Task: estimate the DFT (LDA) result for 3R-niobium diselenide (-1.5% uniaxial deformation along [11-20]).
Answer: density of states within about 0.2 eV of the Fermi energy 0.861 states/eV per atom, Fermi velocity averaged over the Fermi surface 2.676 10⁵ m/s, total energy per atom referenced to zero strain 2.225 meV atom⁻¹ and stress along the uniaxial loading direction (positive for tension) -2.197 GPa

Q: What does DFT-PBEsol give for Lu2Ir3Ga (space group R-3m)?
A: The density of states within about 0.2 eV of the Fermi energy is 0.573 states/eV per atom, the polycrystalline shear modulus in the Voigt-Reuss-Hill approximation is 76.96 GPa, the Young's modulus (Voigt–Reuss–Hill average) is 203.4 GPa, the C11 is 326.9 GPa, the C12 is 115.8 GPa and the C13 is 127.8 GPa.

Task: estimate the DFT-HSE06 result for TaHfMo2P4 (space group Pmm2).
Answer: density of states within about 0.2 eV of the Fermi energy 0.258 states/eV per atom, polycrystalline shear modulus in the Voigt-Reuss-Hill approximation 135.2 GPa, Young's modulus (Voigt–Reuss–Hill average) 332.9 GPa, isotropic Poisson ratio (VRH) 0.232, longitudinal wave velocity of the polycrystalline aggregate 6.510 km/s and v_t (polycrystal) 3.848 km/s

Task: estimate the r2SCAN+D3(BJ) result for Y3SbS2 (space group Immm).
Answer: density of states within about 0.2 eV of the Fermi energy 0.387 states/eV per atom

Task: estimate the r2SCAN+SOC result for Pd3Hg (space group I4/mmm) (using the Pd3In cell parameters).
Answer: density of states within about 0.2 eV of the Fermi energy 0.837 states/eV per atom and Fermi velocity averaged over the Fermi surface 2.237 10⁵ m/s

Task: estimate the MS2 result for LaPd2Si (space group R-3m).
Answer: density of states within about 0.2 eV of the Fermi energy 0.509 states/eV per atom and Fermi velocity averaged over the Fermi surface 5.806 10⁵ m/s

Task: estimate the DFT (LDA) result for 2H-tantalum disulfide (+1.5% uniaxial deformation along [11-20]).
Answer: density of states within about 0.2 eV of the Fermi energy 0.782 states/eV per atom, total energy per atom referenced to zero strain 2.255 meV atom⁻¹ and stress along the uniaxial loading direction (positive for tension) 2.698 GPa

Task: estimate the LAK result for Ni2Ge (dinickel germanide) (space group P-62m).
Answer: density of states within about 0.2 eV of the Fermi energy 0.309 states/eV per atom

Task: estimate the HISS result for TiCu2Al (space group Fm-3m) (-1% equibiaxial strain in (110)).
Answer: density of states within about 0.2 eV of the Fermi energy 0.312 states/eV per atom, Fermi velocity averaged over the Fermi surface 6.916 10⁵ m/s, total energy per atom referenced to zero strain 2.554 meV atom⁻¹ and half-trace of the in-plane stress tensor (compression negative) -3.111 GPa

Task: estimate the DFT (LDA) result for TaTiMn (space group Imma).
Answer: density of states within about 0.2 eV of the Fermi energy 0.791 states/eV per atom

Task: estimate the DFT-r2SCAN result for TaZr3C4 (space group Pm-3m) (using the TaTi3C4 cell parameters).
Answer: density of states within about 0.2 eV of the Fermi energy 0.185 states/eV per atom

Task: estimate the r2SCAN+SOC result for ZrRhPdAu (space group Pmmm) (+1.6% uniaxial strain along [010], other dimensions held).
Answer: density of states within about 0.2 eV of the Fermi energy 0.204 states/eV per atom, Fermi velocity averaged over the Fermi surface 3.549 10⁵ m/s, total energy per atom referenced to zero strain 3.758 meV atom⁻¹ and stress along the uniaxial loading direction (positive for tension) 4.423 GPa